Al₃AgAs₂Se₂ [P-4m2] was studied in r2SCAN, where its Debye temperature derived from elastic moduli equals 292.3 K.
Within PET-OMAD-S (machine-learned potential), Mg₂CaTe₃ [Cmcm] is found to have a Debye temperature derived from elastic moduli of 163.3 K.
Within PBEsol, CuIrSr₂N₂ [Pmmm] is found to have a Debye temperature derived from elastic moduli of 339.6 K.
Ca2V2O7 [C2/m] was studied in PBEsol, where its Debye temperature derived from elastic moduli equals 429.3 K.
AuBa₂O₃ [Immm] was studied in PBEsol, where its Debye temperature derived from elastic moduli equals 277.1 K.
LaAlO₃ (lanthanum aluminium oxide) [Imma] was studied in PBEsol, where its Debye temperature derived from elastic moduli equals 579.5 K.
V₂B [I4/mcm] was studied in PBEsol, where its Debye temperature derived from elastic moduli equals 874.5 K.
NiPSe [Pmn2₁] was studied in PBEsol, where its Debye temperature derived from elastic moduli equals 405.3 K.
Within PBEsol, Cu2ZnSnSeTe3 [Cm] is found to have a Debye temperature derived from elastic moduli of 216.5 K.
Within PBEsol, Y2Ru2Ga [Immm] is found to have a Debye temperature derived from elastic moduli of 273.0 K.
VGeP [I4mm] was studied in N12, where its Debye temperature derived from elastic moduli equals 634.8 K.
V₆CN₅ [Amm2] was studied in PBEsol, where its Debye temperature derived from elastic moduli equals 870.3 K.
Within PBEsol, Na3Ta2NbO9 [Cmmm] is found to have a Debye temperature derived from elastic moduli of 622.6 K.
SrPb2Br5Cl [Cm] was studied in PBEsol, where its Debye temperature derived from elastic moduli equals 105.2 K.
Within LDA, PbBaTe₂ [R-3m] is found to have a Debye temperature derived from elastic moduli of 176.1 K.
PtMo₂W [P4/mmm] was studied in PBEsol, where its Debye temperature derived from elastic moduli equals 388.6 K.
VSr₃PO₈ [R3m] was studied in HSE06, where its Debye temperature derived from elastic moduli equals 404.8 K.
Al₆BSb₇ [R3m] was studied in PBEsol, where its Debye temperature derived from elastic moduli equals 285.8 K.
Within PBEsol, AgPt₃Mo₄ [Cmm2] is found to have a Debye temperature derived from elastic moduli of 393.7 K.
MgCa₂O₃ [P-3m1] was studied in PBEsol, where its Debye temperature derived from elastic moduli equals 692.6 K.
Within PBEsol, Na3LiSn2O6 [P1] is found to have a Debye temperature derived from elastic moduli of 353.2 K.
Al₄InAs₃Sb₂ [Imm2] was studied in PET-OMAD-S (machine-learned potential), where its Debye temperature derived from elastic moduli equals 287.7 K.
GaP (gallium monophosphide) [Cmc2₁] was studied in PET-OMAD-S (machine-learned potential), where its Debye temperature derived from elastic moduli equals 397.5 K. Measurements on GaP (zincblende, F-43m) find a Debye temperature of 445 K.
Li₂MgSiSe₄ [Pmn2₁] was studied in PBEsol, where its Debye temperature derived from elastic moduli equals 228.2 K.